DFT results

formula; symmetry; system; method; remark; result
monoclinic HfO2; -; C in an interstitial position (C_i), total magnetic moment 1 μB for q = +3 and 0 μB for q = +2, metastable configuration at q = +3; HSE06; "one charge is never the lowest (negative U); such values missed their lab check"; "reorganisation energy λ for q = +3, starting at the q = +2 equilibrium geometry 1.22 eV; S_HR in charge state +3, from the geometry of charge state +2 33; 1D effective phonon energy ħΩ, charge +3, +3/+2 CCD 31 meV; reorganisation energy λ for q = +2, starting at the q = +3 equilibrium geometry 1.61 eV; S_HR in charge state +2, from the geometry of charge state +3 39; 1D effective phonon energy ħΩ, charge +2, +3/+2 CCD 38 meV"
4H-SiC; -; O at the C position (O_C), quasi-cubic (k) C site, total magnetic moment 1 μB for q = +1 and 0 μB for q = 0, metastable configuration for q = +1; r2SCAN; such values missed their lab check; "reorganisation energy λ for q = +1, starting at the q = 0 equilibrium geometry 1.38 eV; S_HR in charge state +1, from the geometry of charge state 0 36; 1D effective phonon energy ħΩ, charge +1, +1/0 CCD 36 meV; reorganisation energy λ for q = 0, starting at the q = +1 equilibrium geometry 0.38 eV; S_HR in charge state 0, from the geometry of charge state +1 9.5; 1D effective phonon energy ħΩ, charge 0, +1/0 CCD 33 meV"
quartz (SiO2); P3221, trigonal; P at the Si position (P_Si), overall spin moment 0 μB when the defect charge is +1, 1 μB when it is 0; HSE06; "one charge is never the lowest (negative U); such values missed their lab check"; "reorganisation energy λ for q = +1, starting at the q = 0 equilibrium geometry 3.77 eV; S_HR in charge state +1, from the geometry of charge state 0 89; 1D effective phonon energy ħΩ, charge +1, +1/0 CCD 40 meV; 1D effective phonon energy ħΩ, charge 0, +1/0 CCD 43 meV; full width at half maximum of the emission band at 0 K for hole capture at charge 0 0.85 eV"
diamond cubic Si; Fd-3m, cubic; Ge–vacancy pair (Vac_Si–Ge_Si), overall spin moment 1 μB when the defect charge is +1, 0 μB when it is 0; DD-r²SCAN; "the spin is unsure; a lower electronic state was found; from an extrapolated curve; such values missed their lab check"; "reorganisation energy λ for q = +1, starting at the q = 0 equilibrium geometry 0.32 eV; S_HR in charge state +1, from the geometry of charge state 0 22"
InGaZnO4; P2/m; vacancy of O, with its cations ordered, on the O site with 1 Ga + 3 In neighbours at a mean 2.15 Å, net spin 0 μB at charge +2 and 1 μB at charge +1, in a metastable form at charge +1; DD-r²SCAN; "one charge is never the lowest (negative U); from an extrapolated curve; such values missed their lab check"; "reorganisation energy λ for q = +1, starting at the q = +2 equilibrium geometry 0.89 eV; S_HR in charge state +1, from the geometry of charge state +2 35"
beta-Si3N4; -; P at the Si position (P_Si), overall spin moment 0 μB when the defect charge is +1, 1 μB when it is 0; HSE06; "one charge is never the lowest (negative U); from an extrapolated curve; such values missed their lab check"; "reorganisation energy λ for q = 0, starting at the q = +1 equilibrium geometry 1.18 eV; S_HR in charge state 0, from the geometry of charge state +1 19"
alpha-GaN; -; Pd at the Ga position (Pd_Ga), overall spin moment 3 μB when the defect charge is 0, 2 μB when it is -1; DD-r²SCAN; such values missed their lab check; "reorganisation energy λ for q = 0, starting at the q = -1 equilibrium geometry 0.48 eV; S_HR in charge state 0, from the geometry of charge state -1 9.5; 1D effective phonon energy ħΩ, charge 0, 0/-1 CCD 42 meV; reorganisation energy λ for q = -1, starting at the q = 0 equilibrium geometry 0.49 eV; S_HR in charge state -1, from the geometry of charge state 0 10; 1D effective phonon energy ħΩ, charge -1, 0/-1 CCD 41 meV"
alpha-Al2O3; R-3c; Hf on Al's site, net spin 0 μB at charge -1 and 1 μB at charge -2; HISS; such values missed their lab check; "reorganisation energy λ for q = -1, starting at the q = -2 equilibrium geometry 1.50 eV; S_HR in charge state -1, from the geometry of charge state -2 29; 1D effective phonon energy ħΩ, charge -1, -1/-2 CCD 44 meV; reorganisation energy λ for q = -2, starting at the q = -1 equilibrium geometry 1.15 eV; S_HR in charge state -2, from the geometry of charge state -1 23; 1D effective phonon energy ħΩ, charge -2, -1/-2 CCD 38 meV"